PBEsol on HSE06 geometries run on alpha-Al2O3 (R-3c), interstitial Cu, charge 0, spin 1/2, about C1 symmetry, nucleus: O with 4 Al at 1.80 to 2.21 Å and 1 Cu at 2.22 Å, 2.21 Å from the atom with the most spin (remark: this charge is never the stable one) finished: isotropic ¹⁷O hyperfine coupling a = -157 MHz, axial ¹⁷O hyperfine coupling b (A∥ = a + 2b) = -12.7 MHz, quadrupole coupling eQVzz/h of ¹⁷O = 1.54 MHz, net spin on the atom (in its Voronoi cell) = 0.094 electrons
PBEsol on HSE06 geometries run on monoclinic HfO2, Au interstitial, charge 0, spin 1/2, about C1 symmetry, nucleus: O with 3 Hf at 2.03 to 2.16 Å, 2.71 Å from the atom with the most spin (remark: this charge is never the stable one) finished: isotropic ¹⁷O hyperfine coupling a = -9.77 MHz, axial ¹⁷O hyperfine coupling b (A∥ = a + 2b) = -7.86 MHz, quadrupole coupling eQVzz/h of ¹⁷O = -0.71 MHz, net spin on the atom (in its Voronoi cell) = 0.057 electrons
DD-PBE0 on HSE06 geometries run on α-quartz SiO2 (#154), defect pair of an Al-for-Si substitution and a B-for-Si substitution, charge -1, spin 1/2, about C1 symmetry, nucleus: O with 1 Si at 1.57 Å and 1 Al at 1.70 Å, 2.84 Å from the atom with the most spin (remark: HSE06, which gave the structure, may spread the hole too far) finished: isotropic ¹⁷O hyperfine coupling a = -2.13 MHz, axial ¹⁷O hyperfine coupling b (A∥ = a + 2b) = -3.48 MHz, quadrupole coupling eQVzz/h of ¹⁷O = -3.88 MHz, net spin on the atom (in its Voronoi cell) = 0.017 electrons
PBEsol on HSE06 geometries run on HfZrO4 (Pc), interstitial H next to interstitial O, polar orthorhombic phase, Hf and Zr in alternate (001) planes, charge 0, spin 1/2, about C1 symmetry, nucleus: O with 2 O at 2.05 to 2.30 Å, 2 Hf at 2.08 to 2.13 Å and 1 Zr at 2.23 Å, part of the defect and with the most spin (remark: this charge is never the stable one) finished: isotropic ¹⁷O hyperfine coupling a = -35.5 MHz, axial ¹⁷O hyperfine coupling b (A∥ = a + 2b) = -78.3 MHz, quadrupole coupling eQVzz/h of ¹⁷O = -6.88 MHz, net spin on the atom (in its Voronoi cell) = 0.495 electrons
HSE06 run on wurtzite ZnO (P63mc), interstitial N, charge +2, spin 1/2, about Cs symmetry, nucleus: O with 1 N at 1.36 Å and 1 Zn at 2.04 Å, 1.36 Å from the atom with the most spin (remark: this charge is never the stable one) finished: isotropic ¹⁷O hyperfine coupling a = -17.3 MHz, axial ¹⁷O hyperfine coupling b (A∥ = a + 2b) = -25.3 MHz, quadrupole coupling eQVzz/h of ¹⁷O = -11.4 MHz, field-gradient asymmetry η = 0.08, net spin on the atom (in its Voronoi cell) = 0.131 electrons, net s spin on the atom (in its PAW sphere) = 0.003 electrons